additional Ru atom in F-doped silica glass (SiOF) with 7% F, charge +1, mean over cells
functional: r2SCAN
remark: the glass is a bond-switching model
Bader charge of Ru in the initial state of the migration: 0.81 e
net spin moment at the initial site of the migration path: 3 μ_B
nearest-neighbor distance of Ru in the initial state of migration: 2.32 Å
E_strain(IS) of the amorphous host, migration: 0.41 eV

bare Rh(111)
functional: r2SCAN+rVV10
work function φ: 5.23 eV

amorphous SiO2, reaction Si-O + H2S → Si-SH + H-O of one molecule with one Si-O bond, at one 1.62 Å bond picked as typical, with the attacked Si bonded to 4 O, and the leaving O to 2 Si at an angle of 142° to the bond, with the molecule beside it, before it reacts
functional: r2SCAN+rVV10
remark: a learned potential made the glass
interatomic distance from the attacked Si center to the leaving-group O: 1.62 Å
d(Si–S) between the attacked atom and the S from the molecule: 3.94 Å
distance between the S of the molecule and the transferred H: 1.34 Å
distance of the transferred hydrogen atom from the leaving oxygen atom: 3.71 Å

zinc-blende AlAs (space group F-43m), interstitial Na
functional: r2SCAN with HSE06 band edges
remark: a lower state may be missing
most positive thermodynamically stable charge state: 1 e
lowest value of q among the stable charge states: 0.00 e

amorphous InGaZnO4 (cooled at 3 K/ps), O atom (bonded to 1 In, 1 Ga and 2 Zn; 3.32 Å from the defect) at interstitial H (charge -1; as a hydroxyl; nearest metals Zn at 2.3 Å, Zn at 2.6 Å, Zn at 2.6 Å, In at 2.7 Å and Zn at 2.9 Å)
functional: LAK on r2SCAN geometries
remark: such values missed their lab check; a learned potential made the glass; metals trap two of the electrons, and in HSE06 such forms are almost never as stable as charge +1; includes a lasting rearrangement of the glass
¹⁷O NMR quadrupolar coupling parameter C_Q: 2.33 MHz

amorphous In-Ga-O with In:Ga = 3:1, O atom (bonded to 3 In and 1 Ga; 3.70 Å from the defect) at interstitial H (charge -1; as H on metal; nearest metals In at 1.8 Å, In at 1.9 Å, Ga at 2.8 Å, Ga at 3.2 Å and In at 3.5 Å)
functional: LAK on r2SCAN geometries
remark: such values missed their lab check; a learned potential made the glass; usually not the lowest form at this charge
¹⁷O NMR quadrupolar coupling parameter C_Q: 2.73 MHz

one W atom on free-standing monolayer 1H-MoS2 with Re in place of one Mo, at the transition state for passing through
functional: r2SCAN+rVV10
nearest-neighbor W–Re distance: 2.61 Å
energy required to deform the sheet: 7.66 eV

Pca2₁ HfO2 with 6.25% Ti on the cation sites, (001) film at -3% biaxial strain, one quasi-random Hf30Ti2O64 cell, uniform polarization reversal with oxygen crossing the cation planes, through Pbcm
functional: LDA
remark: the same calculation in r2SCAN+rVV10 missed its lab check; real films switch at far lower fields
homogeneous-switching coercive field from the path's steepest slope, forward: 20.3 MV/cm
ideal coercive field from the steepest point of the switching energy profile, backward: 20.1 MV/cm

2L SnSe2 with antiparallel AbC-AcB stacking order, sites lettered from the bottom, anions in capitals, doped by two symmetric gates, carriers at 300 K, atoms held fixed, steps are vacuum above minus below, each extrapolated to the plane midway between the outermost atoms
functional: rev-vdW-DF2 with spin-orbit coupling
remark: the same calculation in r2SCAN+rVV10 missed its lab check
electrostatic potential jump at a sheet electron density of 3×10¹³ cm⁻²: -5.5 mV

GaN, Ga_i center, net spin 1 μB at charge +2 and 0 μB at charge +1
functional: r2SCAN
remark: such values missed their lab check
relaxation energy in charge state +2, from the equilibrium geometry of charge state +1: 0.91 eV
relaxation energy in charge state +1, from the equilibrium geometry of charge state +2: 0.75 eV

gas-phase dissociative electron attachment e⁻ + Nb(NtBu)Br3 → NbBr3⁻ + NtBu
functional: ωB97M-V//ωB97X-D3(BJ)
remark: not checked against measurements; the double hybrid and the other functionals disagree
thermochemical threshold at 0 K: 3.08 eV

HF-assisted Si-O hydrolysis step in aqueous etching of SiO2 (modeled by the SiF3-OSiH3 cluster), 3 further explicit waters, etchant at 1 mol/L, an alternative to the lowest path found, associative path
functional: DLPNO-CCSD(T)/CBS//B3LYP-D4 plus ωB97M-V/SMD solvation
remark: this method missed its lab check
Gibbs energy of activation at 25 °C taken as the largest increase from the reactants or any preceding minimum: 57.9 kJ/mol

amorphous form of Ga2O3, O atom (bonded to 3 Ga; 3.02 Å from the defect) at an O vacancy (charge +2; the missing O was bonded to 3 Ga; nearest metals Ga at 2.2 Å, Ga at 2.4 Å, Ga at 2.7 Å, Ga at 3.4 Å and Ga at 3.5 Å)
functional: r2SCAN
remark: not checked against measurements; a learned potential made the glass; without the cell's charged background, about 0.2 eV higher per unit of positive charge; with the core hole its sign may differ
O 1s BE shift (initial state only) vs. mean O BE of the defect-free film: -0.26 eV
ΔE_B(O 1s, initial state) with respect to the same site in the defect-free cell: 0.07 eV

aqueous cleavage of the Si-C bond of Si(OH)3-C≡CH (a cluster model of a low-k film, as made or after a plasma) by water, 3 further explicit waters, in pure water, associative path
functional: ωB97M-V/SMD//B3LYP-D4
remark: this method missed its lab check
Gibbs energy of activation at 25 °C taken as the largest increase from the reactants or any preceding minimum: 102.0 kJ/mol
log10 of the Eyring rate constant per bond (s⁻¹) in pure water at 25 °C: -5.1

RhAl (space group Pm-3m, #221), unsupported (111) film with a thickness of 1.8 nm, made, 21 atomic layers, both faces Al-terminated, 300 K, current along [10-1]
functional: RPBE on rescaled r2SCAN geometries
remark: not checked against measurements
ballistic Landauer conductance per unit width at μ − E_F = -0.2 eV: 9.73 G₀/nm
ballistic Landauer conductance per unit width at μ − E_F = -0.1 eV: 10.4 G₀/nm
ballistic Landauer conductance per unit width at μ − E_F = +0.1 eV: 10.1 G₀/nm
ballistic Landauer conductance per unit width at μ − E_F = +0.2 eV: 8.97 G₀/nm

Ag on W's site in free-standing monolayer 2H-WS2
functional: r2SCAN+rVV10
remark: such values missed their lab check
(1+/0) thermodynamic transition level above the valence band edge: 0.30 eV
(1+/0) thermodynamic transition level below the conduction band edge: 1.67 eV
(+1/0) charge transition level relative to the vacuum level: -5.65 eV
(0/1-) thermodynamic transition level above the valence band edge: 1.32 eV
(0/1-) thermodynamic transition level below the conduction band edge: 0.65 eV
(0/-1) charge transition level relative to the vacuum level: -4.63 eV

antipolar orthorhombic Pbca Hf0.5Zr0.5O2, stress-free, one quasi-random Hf16Zr16O64 cell
functional: PBEsol
remark: not checked against measurements
energy relative to the polar orthorhombic Pca2_1 phase: -14.0 meV per formula unit

Ge, Nb_Ge center, net spin 1 μB at charge 0 and 2 μB at charge -1
functional: HISS
remark: such values missed their lab check
emission FWHM at 0 K for electron capture in charge state 0: 0.06 eV
0 K emission peak width (FWHM) for capture of a VBM hole by the -1 charge state: 0.06 eV

amorphous In-Ga-O with In:Ga = 1:2, O atom (bonded to 2 In and 1 Ga; 2.98 Å from the defect) at interstitial H (charge -1; as a hydroxyl; nearest metals Ga at 2.5 Å, In at 2.6 Å, Ga at 2.6 Å, In at 2.8 Å and Ga at 2.9 Å)
functional: HSE06 on r2SCAN geometries
remark: such values missed their lab check; a learned potential made the glass; metals trap two of the electrons, and in HSE06 such forms are almost never as stable as charge +1; includes a lasting rearrangement of the glass
¹⁷O NMR quadrupolar coupling parameter C_Q: 5.13 MHz

Pca2₁ HfO2 with 3.12% Mg on cation sites, compensated by vacancies on 1.56% of O sites, (001) film at -3% biaxial strain, one quasi-random Hf31MgO63 cell, uniform polarization reversal with the polar and spacer layers swapping roles
functional: HSE06 on r2SCAN+rVV10 geometries
calculated band gap (at the transition state): 5.64 eV

P21/c HfO2 with 3.12% of the cations replaced by Ba, charge-balanced by O vacancies at 1.56% site concentration, clamped to the polar phase's (001) plane at 0% biaxial strain, in its own lowest orientation, one quasi-random Hf31BaO63 cell
functional: r2SCAN+rVV10
volume per cation: 34.26 Å3
mean in-plane stress (tensile positive): -0.7 GPa

amorphous mixed oxide of indium, gallium and zinc in the atomic proportions 10:1:1, In atom (bonded to 6 O; 3.82 Å from the defect) at interstitial H (charge -1; as H on metal; nearest metals In at 1.8 Å, In at 1.8 Å, In at 3.2 Å, In at 3.3 Å and In at 3.5 Å)
functional: HSE06 on r2SCAN geometries
remark: such values missed their lab check, which had only other elements; a learned potential made the glass; usually not the lowest form at this charge; includes a lasting rearrangement of the glass
nuclear quadrupole interaction constant C_Q(¹¹⁵In): -290 MHz

wurtzite ZnO doped with Sc (4.17% of cation sites), charge-compensated by cation vacancies (2.08% of cation sites), stress-free, one quasi-random Zn45Sc2O48 cell
functional: PBEsol
remark: not checked against measurements; functionals disagree widely
kt2 (electromechanical coupling): 16.3 %

an adlayer of NH3 on Si-terminated C49-TiSi2(021) (axes a < c < b), 1.36 nm² cell
functional: optB88-vdW//rev-vdW-DF2
remark: not checked against measurements
mean adsorption energy (per adsorbate, negative for favorable adsorption) at a surface density of 0.7 nm⁻²: -0.75 eV
mean adsorption energy (per adsorbate, negative for favorable adsorption) at a surface density of 3.7 nm⁻²: -0.51 eV
mean adsorption energy (per adsorbate, negative for favorable adsorption) at a surface density of 5.9 nm⁻²: -0.32 eV